Within HSE06, nitrogen vacancy (V_N) in the vicinity of the Si₂N₂O/Si(001) interface (0.4 Å from interface 2 into the Si, bonded to 3 Si atoms) (remark: one site in one model; one charge is only metastable; the carrier is trapped on other atoms nearby; this method missed its lab check) is found to have a (+2/+1) charge transition level above the a-Si₂N₂O VBM of 1.42 eV and a trap level (+2/+1) below EC of a-Si₂N₂O of 3.59 eV.